* N–Rb pair (neutral atoms, isolated), lowest electronic state found, head-on collision, vs. center-of-mass energy: scalar-relativistic PBE0 (remark: not checked against measurements) minimum internuclear distance at a collision energy of 1 eV 1.826 Å, minimum internuclear distance at a collision energy of 3 eV 1.559 Å, minimum internuclear distance at a collision energy of 10 eV 1.286 Å, minimum internuclear distance at a collision energy of 30 eV 1.068 Å, minimum internuclear distance at a collision energy of 100 eV 0.838 Å, minimum internuclear distance at a collision energy of 300 eV 0.620 Å